Calculated properties

r²SCAN+rVV10 gives the reaction [C4H9S]* + AlMe2(OiPr) → Me* + [C4H9S]AlMe(OiPr) (AlMe2(OiPr) = isopropoxodimethylaluminium) at a full inhibitor layer of butanethiol (bound by BuSH → C4H9S* + ½ H2; 6.1 per nm²), less one molecule per cell, on bare W(110) (1.48 nm² cell) (remark: not checked against measurements; from a constrained structure, not a true saddle; the reference layer relaxed to a lower form) an apparent activation energy relative to the separated reactants of 0.25 eV and an activation barrier from the adsorbed state of 0.82 eV.

r²SCAN+rVV10 gives the reaction AlEt3 → AlEt2* + Et* (AlEt3 = triethylaluminium) at a full inhibitor layer of aniline (bound by aniline → C6H6N* + ½ H2; 5.4 per nm²) on clean Cu(111) surface (1.48 nm² cell) (remark: not checked against measurements; a structure isn't fully relaxed; a surface atom is drawn up, over an unknown barrier; an inhibitor lifts off the surface, over an unknown barrier; from a constrained structure, not a true saddle; includes a rearrangement of the surface; the inhibitors move aside, over an unknown barrier) an apparent activation energy relative to the separated reactants of 3.94 eV, an activation barrier from the adsorbed state of 4.49 eV and an inhibitor-induced shift in transition-state energy (inhibited minus uninhibited surface, each at its best site) of 5.25 eV.

r²SCAN+rVV10 predicts that the reaction Ru(cymene)(chd) → Ru(cymene)* + chd* (Ru(cymene)(chd) = (1,3-cyclohexadiene)(p-cymene)ruthenium) at a full inhibitor layer of butanethiol (bound by BuSH → C4H9S* + ½ H2; 5.6 per nm²) on TiN(100) (clean surface) (1.78 nm² cell) (remark: not checked against measurements; a structure isn't fully relaxed; a surface atom is drawn up, over an unknown barrier; its electronic state is in doubt; the inhibitors move aside, over an unknown barrier; the reference layer relaxed to a lower form; the top may be a constrained point on the way into the layer) has an apparent activation energy relative to the separated reactants of 8.13 eV.

r²SCAN+rVV10 predicts that the reaction O-H* + Mo(cht)(CO)3 → O-Mo(CO)3(cht·H)* (Mo(cht)(CO)3 = tricarbonyl(cycloheptatriene)molybdenum) on m-ZrO<sub>2</sub>(-111) hydroxylated with 4.5 bridging OH nm⁻² (1.33 nm² cell) (remark: this method missed its lab check on barriers) has an apparent activation energy relative to the separated reactants of -0.44 eV and a largest barrier from a minimum on the path itself of 0.75 eV.

rev-vdW-DF2//r²SCAN+rVV10 predicts that the reaction Mo(cht)(CO)2* + H2 → Mo(cht)(CO)(H2)* + CO on amorphous MoO3 with 4.1 OH per nm² (a model of molybdenum's native oxide), carrying the product of Mo(cht)(CO)3 → Mo(cht)(CO)2* + CO (1.46 nm² cell) (remark: not checked against measurements; from a constrained structure, not a true saddle; one patch of a glass that a learned potential made; the precursor's own reaction is doubtful) has an apparent activation energy relative to the separated reactants of 0.62 eV.

rev-vdW-DF2//r²SCAN+rVV10 gives the reaction Ru(tmm)(CO)3 → Ru(tmm)(CO)2* + CO (Ru(tmm)(CO)3 = tricarbonyl(trimethylenemethane)ruthenium) at a full inhibitor layer of (dimethylamino)trimethylsilane (bound by SiMe3(NMe2) → SiMe3(NMe2)*; 0.9 per nm²) on amorphous Al2O3 with 7.2 F per nm² (1.11 nm² cell) (remark: not checked against measurements; one patch of a glass that a learned potential made; the slab has a lower form) an apparent activation energy relative to the separated reactants of 1.12 eV, an activation barrier from the adsorbed state of 1.85 eV, an inhibitor-induced shift in transition-state energy (inhibited minus uninhibited surface, each at its best site) of 0.43 eV, a reaction energy with the products still adsorbed, referenced to the separated reactants of 1.00 eV and a reaction energy from the separated reactants to the separated products of 1.19 eV.

optB88-vdW//r²SCAN+rVV10 gives the reaction [C5H7O2]* + HfCpCl3 → Cl* + [C5H7O2]Hf(C5H5)Cl2* (HfCpCl3 = trichloro(cyclopentadienyl)hafnium) at a full inhibitor layer of acetylacetone (enol) (bound by Hacac + OH* → C5H7O2* + H2O; 3.3 per nm²), less one molecule per cell, on a-HfO<sub>2</sub> with a surface OH coverage of 6.7 per nm² (1.19 nm² cell) (remark: not checked against measurements; a higher saddle may lie on the way; an unconfirmed saddle; one patch of a glass that a learned potential made) an apparent activation energy relative to the separated reactants of 0.37 eV and an activation barrier from the adsorbed state of 1.05 eV.

rev-vdW-DF2//r²SCAN+rVV10 gives the reaction O-H* + Ir(MeCp)(chd) → O-Ir(chd)* + MeCpH (Ir(MeCp)(chd) = (1,3-cyclohexadiene)(methylcyclopentadienyl)iridium) at a full inhibitor layer of (dimethylamino)trimethylsilane (bound by SiMe3(NMe2) + H* → SiC3H9* + C2H7N; 2.8 per nm²) on amorphous SiO2 with 4.1 OH per nm² (1.45 nm² cell) (remark: not checked against measurements; from a constrained structure, not a true saddle; one patch of a glass that a learned potential made; the slab has a lower form) an apparent activation energy relative to the separated reactants of 3.58 eV, an activation barrier from the adsorbed state of 4.11 eV and an inhibitor-induced shift in transition-state energy (inhibited minus uninhibited surface, each at its best site) of 2.81 eV.